DFT results

When tetragonal Cl5La2Na2Sb in No. 139 is calculated with HSE06+D3(BJ) (remark: doubtful: it includes the strain energy of another functional's geometry), the E_form is -1.90 eV per atom. When BaAsF in Cmcm is calculated with HSE06 (remark: doubtful: it includes the strain energy of another functional's geometry), the E_form is -2.46 eV per atom. When orthorhombic BCTaW2 in No. 26 is calculated with HSE06 (remark: doubtful: it includes the strain energy of another functional's geometry), the E_form is 0.02 eV per atom. When K2MgGeS4 in I-42m is calculated with BLYP+D3, the E_form is -1.40 eV per atom.